Computed values

According to DFT (PBEsol), random substitution of aluminum by tungsten in Al (Fm-3m, no. 225) (12.0 for every 100 atomic sites of the perfect crystal) has a shortest distance from W to the nearest W of 2.61 Å, a shortest distance from W to the nearest Al of 2.65 Å and a shortest distance from Al to the nearest Al of 2.64 Å.
According to DFT (r2SCAN), a vanadium-on-B substitution in Al7BN8 (Cm, no. 8) (atomically ordered alloy) has a unpaired electrons (charge +2) of 0.0, a unpaired electrons (charge +1) of 1, a unpaired electrons (charge 0) of 2, a unpaired electrons (charge -1) of 3, a local moment on the V atom (charge +1, in its PAW sphere) of 0.97 μB and a local moment on the V atom (charge 0, in its PAW sphere) of 1.81 μB.
According to DFT (r2SCAN), a Ga atom (bonded to 3 O and 1 H; to 4 O without the defect; 1.79 Å from the defect) at an O vacancy holding one H (charge +1; as H on metal; the missing O was bonded to 2 In and 2 Ga; nearest metals Ga at 1.8 Å, Ga at 2.1 Å, In at 2.5 Å, In at 2.6 Å and In at 3.6 Å) in amorphous phase of In-Ga-Zn-O with 3:2:1 cation stoichiometry (remark: such values missed their lab check; a learned potential made the glass) has a quadrupole coupling C_Q of ⁷¹Ga of -36.2 MHz and a field-gradient asymmetry η of 0.85.
At the LC-ωPBE-D3(BJ)/SMD//B3LYP-D4 with no outer waters and a literature proton hydration energy level, the aqueous half-reaction [TiOF(H2O)4]⁺ + e⁻ ⇌ [TiF(OH)2(H2O)3] (remark: the same calculation in ωB97M-V/SMD missed its lab check; the method's mean absolute error on like measurements is 0.44 V) shows a standard reduction potential vs SHE of -0.34 V.
According to rev-vdW-DF2 on r2SCAN+rVV10 geometries, one H atom on free-standing graphene with a 21.8° tilt boundary of pentagons and heptagons (remark: r2SCAN+rVV10 missed the one such barrier measured; bonds of the sheet break open; partly strain, at r2SCAN+rVV10's lattice constant) has an energy relative to the free atom (at the transition state for passing through) of 1.24 eV, an energy relative to ½ H2 (at the transition state for passing through) of 3.66 eV and an energy relative to an adatom on the pristine sheet (at the transition state for passing through) of 2.19 eV.
According to PBEsol ΔSCF on HSE06 geometries, an O atom (bonded to 1 Si at 1.63 Å and 1 Hf at 2.07 Å with an angle of 137°; 3.6 Å from the defect's centre; 0.9 Å into the amorphous HfO2 from the interface) at a Si dangling bond (backed by three Si) with added Cl (charge 0; at the interface) in a stack of HfO2/Si(001) (remark: atoms' shifts narrowly missed their lab check; one small model of the interface) has a core-level O 1s binding-energy shift (relative to the mean line inside the amorphous HfO2 without the defect) of 0.29 eV, an initial-state part of the O 1s shift (relative to the mean line inside the amorphous HfO2 without the defect) of 0.37 eV and a final-state (screening) part of the O 1s shift (relative to the mean line inside the amorphous HfO2 without the defect) of -0.08 eV.
According to LAK on r2SCAN geometries, an O atom (bonded to 2 In and 2 Zn; 3.36 Å from the defect) (the lower in coupling of 2 such) at an O vacancy (charge +2; the missing O was bonded to 2 In and 2 Zn; nearest metals Zn at 2.3 Å, Zn at 2.3 Å, In at 2.7 Å, In at 3.0 Å and Zn at 3.0 Å) in amorphous indium-zinc oxide (1:2 In:Zn) (remark: such values missed their lab check; a learned potential made the glass; the sign means little, as η is near 1) has a quadrupole coupling C_Q of ¹⁷O of 1.01 MHz.
According to r2SCAN on an unrelaxed geometry taken from a crystal, gaseous Hf(C8H14NO2)2(NEt2)2 (C8H14NO2 has SMILES COCCN=C(C)C=C(C)[O-]) (from the crystal with space group P21/c, 4 formula units per primitive cell, hypothetical packing copied from the Zr analogue) has an energy of the S = 1 state relative to the S = 0 state of 256 kJ/mol.
According to r2SCAN+rVV10 on rescaled r2SCAN geometries, I migration by the interstitial mechanism in Ti2N (P42/mnm) (remark: not checked against measurements; the lowest interstitial has a host atom off its site, which may take a high barrier to reach; in the undisturbed crystal it would dissolve less, bind to vacancies more strongly and perhaps move faster; the small cell strains the interstitial, raising its energy; the small cell strains the saddle, raising its energy; reaching this path from the most stable site may cost more) has a migration barrier for diffusion along [001] (without zero-point energy) of 0.53 eV and a migration barrier for diffusion along [001] (with zero-point energy from r2SCAN) of 0.53 eV.
At the TASK level, interstitial hydrogen close to the interface of a-HfO2 on 1L WSe2 (monolayer WSe2, 0.3 Å from interface 1, O CN = 1 at q = +1, Hf CN = 1 at q = -1) (remark: one site in one model; a metastable level in HSE06; the same calculation in HSE06 missed its lab check) shows a transition level above valence band of monolayer WSe2 (0/-1) of 0.03 eV.
According to PBEsol ΔSCF on r2SCAN+rVV10 geometries, a Si atom (in C3H9Si; bonded to 3 C, and to 3 Ta of the surface) of reacted SiHMe3 (split into C3H9Si (on Ta) and H (on Ta)) on Ta(110) (clean surface) (surface concentration Γ = 0.81 nm⁻²) (remark: not checked against measurements; other products may be lower) has a core-level Si 2p3/2 binding-energy shift (relative to Si bonded to H and 3 C in gaseous SiHMe3, after adding the adsorbate-free surface's work function) of -1.23 eV.
According to PBEsol on HSE06 geometries, a N-site vacancy next to a Be-on-Ga substitution (V_N–Be_Ga) in GaN (charge +1, spin 1/2, about C3v symmetry, nucleus: Ga with 4 N at 1.93 to 1.98 Å, 3.08 Å from the atom with the most spin, mean of 6 alike) (remark: this charge is never the stable one) has a quadrupole coupling eQVzz/h of ⁶⁹Ga of 9.99 MHz and a net spin on the atom (in its Voronoi cell) of 0.004 electrons.
According to DFT (r2SCAN), V_Ga near the interface of SiO2 on polar Al0.25Ga0.75N surfaces (5.8 Å into the Al0.25Ga0.75N from interface 1, the metal face, (0001), of Al0.25Ga0.75N against SiO2, at a site bonded to 4 N, Fermi level at the VBM of Al0.25Ga0.75N, against α-Ga) (remark: one site in one model; the defect moves or rebonds away from this site; an unsure charge correction; not checked against measurements) has a formation energy (charge +3) of 6.32 eV.
According to rev-vdW-DF2, AlCl2I adsorbed on Al/Cu-terminated θ-CuAl2(101) has a zero-point energy change on adsorption of 0 eV, a net Bader charge on the adsorbate of -0.32 e, a work function change on adsorption (one adsorbate per 1.41 nm²) of 0.40 eV and a highest harmonic wavenumber of the adsorbate of 495 cm-1.
At the r2SCAN-D4/SMD//B3LYP-D4 with no outer waters level, the aqueous conversion of [Bi(SO4)(OH)(H2O)5] (distorted pentagonal bipyramidal, singlet, ligand bound by 1 sulfuryl O) to [Bi(SO4)(OH)(H2O)4] (pentagonal bipyramidal, singlet, ligand bound by 2 sulfuryl O) (balanced by liquid water; ligand, in any protonation state: sulfate) (remark: not checked against measurements) shows a standard Gibbs energy change at 25 °C of -5.0 kJ/mol.
At the PBEsol on r2SCAN geometries level, amorphous SiOₓ (x = 1.5) containing one interstitial Ir atom (q = 0 e, averaged over the simulation cells) (remark: not checked against measurements; the glass is a bond-switching model; may be too low, as a lower state was found) shows a barrier to migrate 10 Å from its lowest site of 3.55 eV.
At the LC-ωPBE-D3(BJ)/SMD//B3LYP-D4 level, the Sc-O bond-breaking step in wet etching of Sc2O3 (modeled by the ScCl2(H2O)-OSc(OH)2(H2O) cluster) by liquid water (microsolvated by 3 additional waters, hydrolysis in pure water) (remark: this method missed its lab check; includes the metal's uptake of water; the metal may hold too few waters; forms with a further bridge, which can be much lower, were left out) shows a Gibbs energy of the reactant complex relative to the separated reactants (25 °C) of -103.4 kJ/mol, a Gibbs energy of the transition state relative to the separated reactants (Sc-O breaks, 25 °C) of -46.8 kJ/mol and a Gibbs energy of the product complex relative to the separated reactants (25 °C) of -67.1 kJ/mol.
According to DFT (PBEsol), a random distribution of aluminum vacancies in Al2La (Fd-3m, no. 227) (5.9 defects per 100 lattice sites, i.e. 9% of the Al sublattice) has a root-mean-square displacement of the atoms from their lattice sites of 0.04 Å and a largest principal strain against the perfect crystal at equal volume (in any cell, uncertain by up to 2 points) of 0.2 %.
According to HSE06 on r2SCAN geometries, a Ga atom (bonded to 5 O; 2.48 Å from the defect) at interstitial H (charge -1; as a hydroxyl; nearest metals Zn at 2.4 Å, Ga at 2.5 Å, In at 2.6 Å, Zn at 2.7 Å and Zn at 2.7 Å) in amorphous phase of In-Ga-Zn-O with 1:4:1 cation stoichiometry (remark: such values missed their lab check; a learned potential made the glass; it may ionize in a larger cell; metals trap two of the electrons, and in HSE06 such forms are almost never as stable as charge +1) has a quadrupole coupling C_Q of ⁷¹Ga of -26.5 MHz.
At the harmonic transition-state theory on RPBE//rev-vdW-DF2 level, the reaction (CH3)2NNH2* → N(CH3)2* + NH2* on Mo(110) precovered with 8.0 Cl per nm² (1.12 nm² cell) (remark: the layer rearranges into a higher form than its reference, and a lower one may exist; the barrier may be too high, as the path starts above the reactants' lowest state; may be too fast, as any rise to the separated fragments isn't counted; the reactant is unbound in this method, so this means little) shows a log10 of the forward rate constant in s⁻¹ (200 °C) of -2.4, a log10 of the forward rate constant in s⁻¹ (300 °C) of 0.2 and a log10 of the forward rate constant in s⁻¹ (400 °C) of 2.0.
At the harmonic transition-state theory on r2SCAN+rVV10//rev-vdW-DF2 level, the reaction CH4* → CH3* + H* on Ir(211) precovered with 8.2 CH3 per nm² (1.09 nm² cell) (remark: the same calculation in rev-vdW-DF2 missed its lab check on clean surfaces' barriers; the barrier may be too high, as the path starts above the reactants' lowest state) shows a log10 of the forward rate constant in s⁻¹ (200 °C) of -2.2, a log10 of the forward rate constant in s⁻¹ (300 °C) of -0.2, a log10 of the forward rate constant in s⁻¹ (400 °C) of 1.2, a log10 of the backward rate constant in s⁻¹ (300 °C, per site at unit coverages) of 7.7 and a log10 of the reaction probability per collision from the gas (300 °C, if the layer doesn't block it) of -11.5.
At the DFT (r2SCAN) level, the F-43m GaP host with beryllium incorporated at 1.56% of the gallium lattice positions (3.9×10²⁰ cm⁻³) (non-SOC calculation, ordered array of neutral impurities, host at its undoped r2SCAN lattice constants) (remark: the same calculation in HSE06 missed its lab check) shows an optical effective mass (undoped host with as many holes in rigid bands) of 0.440 m_e and a unscreened plasma energy (undoped host with as many holes in rigid bands) of 1.10 eV.
At the LAK on r2SCAN geometries level, an In atom (bonded to 5 O and 1 H; to 6 O without the defect; 1.94 Å from the defect) at an O vacancy holding one H (charge +1; as H on metal; the missing O was bonded to 3 In; nearest metals In at 1.9 Å, In at 2.1 Å, In at 2.3 Å, In at 3.1 Å and Ga at 3.3 Å) in amorphous phase of In-Ga-Zn-O with 2:1:1 cation stoichiometry (remark: such values missed their lab check, which had only other elements; a learned potential made the glass) shows a quadrupole coupling C_Q of ¹¹⁵In of -68 MHz.
According to rev-vdW-DF2//r2SCAN+rVV10, the reaction N-H* + Fe(iPr-amd)2 → N-Fe(iPr-amd)* + HiPr-amd (first ligand exchange; iPr-amd = N,N'-diisopropylacetamidinato) on β-Si3N4(0001) surface with 6.0 NH2/nm² and 6.0 NH/nm² (periodic surface cell, 1.50 nm²) (remark: r2SCAN+rVV10 missed its lab check on barriers) has an activation barrier (from the adsorbed state) of 0.82 eV, a transition-state energy (relative to the separated reactants) of 0.00 eV, a reverse barrier (largest rise from a minimum to a saddle) of 0.20 eV and an overall barrier (largest rise from any state to a later one, desorption included) of 1.27 eV.